Cd6Se4TeS in Cm
functional: Stillinger-Weber (force field)
G_H: 29.83 GPa
aggregate Young's modulus Y (VRH): 75.22 GPa
ν (Hill average): 0.261
longitudinal sound speed in the polycrystalline material: 4.038 km s⁻¹
polycrystalline transverse sound velocity: 2.297 km s⁻¹
elastic Debye temperature θ_D: 249.9 K

Rb3CuI2 in Immm
functional: HSE
remark: without LO-TO splitting
highest phonon wavenumber at q = 0 (without LO–TO splitting): 74 cm^-1

CaHfTiPt2 in I-4m2
functional: HSE
remark: without LO-TO splitting
highest phonon wavenumber at q = 0 (without LO–TO splitting): 257 cm^-1

ZrNiAl in P63/mmc
functional: PBEsol+DMFT
long-time d-shell moment in the paramagnet (maximum over sites): 0.057 Bohr magnetons
highest instantaneous on-site magnetic moment of the d electrons: 1.045 Bohr magnetons
mass enhancement m*/m: 1.139